DFT results

Compound  Space group  Case  Method  Result
tetragonal AlInAg$_{2}$Se$_{4}$  I-4, No. 82  -  PET-OMAD-S+D3(BJ) (machine-learned potential)  softest optical mode frequency at q = 0 (negative if unstable) 10.01 cm^-1
trigonal B$_{2}$Al$_{4}$P$_{5}$As  P3m1, No. 156  -  CHGNet 0.3.0 (machine-learned potential)  softest optical mode frequency at q = 0 (negative if unstable) 22.29 cm^-1
tetragonal Mg$_{2}$Na$_{2}$AsSb  P4mm, No. 99  -  PBEsol  softest optical mode frequency at q = 0 (negative if unstable) 74.08 cm^-1
monoclinic CdCu$_{2}$GeSeTe$_{3}$  Cm, No. 8  (001) biaxial strain, ε = -1.5%  r2SCAN  softest optical mode frequency at q = 0 (negative if unstable) 44.35 cm^-1
hexagonal Ti$_{4}$C$_{2}$GeSn  P-6m2, No. 187  -  PBEsol  softest optical mode frequency at q = 0 (negative if unstable) 80.47 cm^-1; phonon resistivity ρ$_{ph}$ perpendicular to c at room temperature 14.15 uOhm cm; phonon-limited electrical resistivity ρ$_{c}$ at room temperature 46.93 uOhm cm; λ 0.304; electronic MFP λ$_{e}$ (T = 300 K) 8.681 nm
orthorhombic Sn$_{3}$Si$_{2}$Ge  Imm2, No. 44  (001) biaxial strain, ε = -1.5%  PBEsol  softest optical mode frequency at q = 0 (negative if unstable) 55.20 cm^-1
cubic HfK$_{2}$TeO$_{6}$  Fm-3m, No. 225  -  PBEsol  softest optical mode frequency at q = 0 (negative if unstable) 130.0 cm^-1; ε$_{∞}$ (isotropic average) 4.241; static refractive index n(0) averaged over directions 2.059; linear birefringence (e-ray index minus o-ray index) 0.000
tetragonal Ti$_{2}$ZrGeO$_{8}$  I-4, No. 82  -  HSE06  softest optical mode frequency at q = 0 (negative if unstable) 137.8 cm^-1
triclinic In$_{2}$MgSeSTe$_{2}$  P1, No. 1  -  r2SCAN  softest optical mode frequency at q = 0 (negative if unstable) 55.80 cm^-1; ε$_{∞}$ (isotropic average) 6.412; static refractive index n(0) averaged over directions 2.532
tetragonal SiGe$_{7}$  P-4m2, No. 115  -  HSE12  softest optical mode frequency at q = 0 (negative if unstable) 77.23 cm^-1
tetragonal Rh$_{3}$Nb$_{2}$W  P4/mmm, No. 123  -  HSE06  softest optical mode frequency at q = 0 (negative if unstable) 79.42 cm^-1
rhombohedral Y$_{2}$MgGeO$_{6}$  R-3, No. 148  -  r2SCAN  softest optical mode frequency at q = 0 (negative if unstable) 64.91 cm^-1
tetragonal In$_{2}$Au$_{2}$Ba  I4/mmm, No. 139  -  PET-OMAD-S (machine-learned potential)  softest optical mode frequency at q = 0 (negative if unstable) 48.55 cm^-1
tetragonal ZrTi$_{4}$HfN$_{6}$  P4/mmm, No. 123  -  PET-OMAD-S (machine-learned potential)  softest optical mode frequency at q = 0 (negative if unstable) 84.47 cm^-1
orthorhombic NiV$_{2}$  Fmmm, No. 69  (010) biaxial strain, ε = +2%  r2SCAN  softest optical mode frequency at q = 0 (negative if unstable) 146.2 cm^-1
tetragonal SnGaAlMgAs$_{4}$  I-4, No. 82  pressure: 3 GPa  N12  softest optical mode frequency at q = 0 (negative if unstable) 69.53 cm^-1